Calculated properties

Task: estimate the HSE06 ΔSCF on r2SCAN+rVV10 geometries result for a C atom (in C6H10; bonded to 2 H and 2 C; one of 2 alike) of reacted 3-hexyne (turned into C7H13 (with CH3 from the slab, on Si)) on (101) surface of α-cristobalite SiO2 bearing 2.4 trimethylsiloxy and 2.4 OH groups per square nanometer (surface coverage 0.61 nm⁻²) (remark: its lab check passed, but had no case like this; one of several forms of this termination; other products may be lower).
Answer: C 1s core-electron binding energy (CEBE) from the adsorbate-free substrate's vacuum level on a scale anchored to one measured line 289.18 eV